Computed values

cubic BAs, (Si_B–H_i) defect complex, charge 0, C3v symmetry, local vibrational mode: the 4th highest of 4, mostly of atoms other than the defect's H, in a phonon gap; DFT-r2SCAN (remark: its lab check passed, but had no case like this); isotopic shift Δν in the harmonic approximation (³⁰Si relative to ²⁸Si at a site 1.53 Å from the H of the defect): -9.1 cm⁻¹
bare Si(100) slab with p(2×2) dimer buckling, C atom (bonded to 3 H and C; one of 2 alike) of intact adsorbed acetylacetone (enol), adsorbed at an areal density of 0.85/nm²; r²SCAN ΔSCF on r²SCAN+rVV10 geometries (remark: not checked against measurements; at best metastable, as a reacted form is lower); carbon 1s core-level shift relative to C bonded to 3 H and C in acetylacetone vapour, averaged over 2 such atoms: -1.33 eV; initial-state part of the C 1s shift (relative to C bonded to 3 H and C in gaseous Hacac, a mean over 2 such atoms): 0.32 eV; final-state (screening) part of the C 1s shift (relative to C bonded to 3 H and C in gaseous Hacac, a mean over 2 such atoms): -1.65 eV
wurtzite ZnO(10-10) bearing 11.9 F per nm² after fluorination, surface Zn atom (bonded to 2 F and O, and to F of the adsorbate; 1.1 Å below the adsorbate-free surface's top heavy atom) beside reacted WF6 (split into F5W (on O and Zn) and F (on Zn)), adsorbed at an areal density of 0.75/nm²; PBEsol ΔSCF on r²SCAN+rVV10 geometries (remark: its lab check passed, but had no case like this; the surface is metastable, as it has a lower form; other products may be lower); XPS chemical shift of Zn 2p3/2 from the substrate component: 0.36 eV
IrSi [Pnma], Hf diffusing by the vacancy mechanism, Ir sublattice, paired with V_Ir, lattice parameters b < a < c; optB86b-vdW on r²SCAN geometries (remark: not checked against measurements; activation energies built on it missed their lab check); Em along [010]: 2.74 eV; Em (3D), upper bound: 3.31 eV; energy of the highest solute–vacancy exchange transition state above the lowest-energy solute–vacancy pair: 2.60 eV
NbAl3 [I4/mmm], Re diffusing by the vacancy mechanism, starting from Re_Al + V_Al, lowest-energy pair with Re moved to the Nb site; optB86b-vdW on r²SCAN geometries (remark: the same calculation in r2SCAN missed its lab check; an upper bound); activation energy of diffusion at a fixed vacancy concentration: 0.69 eV
the aqueous cleavage of the Si-Ge bond of Si(OH)3-GeH3 (a cluster model of SiGe) by HF2⁻ with NH4⁺, 3 further explicit waters, etchant at 1 mol/L, its parts already together, associative path; r²SCAN-D4/SMD//B3LYP-D4 (remark: this method missed its lab check); ΔGRC relative to isolated reactants (T = 25 °C): 3.7 kJ mol⁻¹; G(TS1) − G(separated reactants) for Si–F formation at 25 °C: 40.0 kJ mol⁻¹; Gibbs free energy at 25 °C of adduct intermediate Int1 referenced to the infinitely separated reactants: 27.1 kJ mol⁻¹; ΔG of TS2 vs. separated reactants (Si–Ge cleavage, 25 °C): 35.1 kJ mol⁻¹; Gibbs free energy of the second intermediate (bond cleaved, new group on the central atom) relative to the separated reactants at 25 °C: 6.8 kJ mol⁻¹; ΔG(separated reactants → TS3) at 25 °C with 2 H transfers in TS3: 9.7 kJ mol⁻¹
Ga2O3 [R-3c], α-Al2O3 structure type, tensile axis ∥ [2-1-10], other σij = 0; DFT-r2SCAN (remark: not checked against measurements; in r2SCAN an instability sets in before the peak); engineering tensile strain at peak stress: 12.1 %
zinc blende InP, Pt_In, charge +1, spin 1, about Cs symmetry, nucleus: In with 4 P at 2.55 to 2.59 Å, 4.18 Å from the atom with the most spin, mean of 2 alike; DFT-HSE06 (remark: the ground state is unsure); spin-up minus spin-down electron count in the atom's Voronoi cell: 0.023 electrons; s-orbital spin population in the atom's PAW sphere: 0.002 electrons; p-orbital spin population in the atom's PAW sphere: 0.017 electrons; atomic d spin population ρd (PAW sphere): 0.008 electrons
3C-SiC, P_i, defect charge +1, concentration 1e20 cm⁻³, carrier-phonon scattering not included; r²SCAN + T-matrix and Boltzmann transport (remark: this method missed its lab check on dopants that give free carriers; the defect's scattering is probably a little low); ⟨τph-def⁻¹⟩ at 2 THz (IFC perturbation only): 0.80 ns⁻¹; ⟨τph-def⁻¹⟩ at 3 THz (IFC perturbation only): 5.4 ns⁻¹; ⟨τph-def⁻¹⟩ at 4 THz (IFC perturbation only): 28 ns⁻¹; ⟨τph-def⁻¹⟩ at 6 THz (IFC perturbation only): 210 ns⁻¹; ⟨τph-def⁻¹⟩ at 8 THz (IFC perturbation only): 200 ns⁻¹; ⟨τph-def⁻¹⟩ at 12 THz (IFC perturbation only): 130 ns⁻¹
cubic Sc2O3, Pb_Sc, substitutional site 8a, coordination number 6 with O ligands, mean bond length at the site 2.12 Å; DFT-HSE06 (remark: this method missed its lab check); upper limit of the stable charge-state range: 1 e; lower end of the stable charge-state range: -1 e
amorphous Al2O3 capped with amorphous ZrO2, O atom (bonded to 3 Al at 1.80 to 1.85 Å; 4.0 Å from the defect's centre; 2.8 Å into the amorphous Al2O3 from the interface) at an O vacancy (charge +2; 0.5 Å into the amorphous Al2O3 from the interface) in a stack; r²SCAN ΔSCF on HSE06 geometries (remark: atoms' shifts narrowly missed their lab check; one small model of the interface; includes a wider rearrangement of the stack; includes this model's interface dipole; not converged with the cell's size); O 1s core-electron binding energy shift (ΔCEBE), zeroed at the interior average of the amorphous ZrO2 film without the defect: 1.23 eV
α-cristobalite SiO2(101) slab with 4.9 single Si–OH groups per square nanometer of surface, reaction Zn-O-H* + SiH(NMe2)3 → Zn-O-SiH(NMe2)2* + HNMe2 (next cycle's ligand exchange; following O-H* + ZnMe2 → O-ZnMe* + CH4 and then O-ZnMe* + H2O → O-Zn(OH)* + CH4; the grafted Zn is bonded to one O and one OH of the surface), cell area 1.63 nm²; HSE06-D3(BJ)//r²SCAN+rVV10 with a ωB97M-V cluster correction (remark: not checked against measurements; the by-product is still bonded; the reference surface relaxed to a lower form); relative energy of the adsorbed product state before desorption (separated reactants = 0): -0.76 eV; volatile by-product desorption energy: 0.05 eV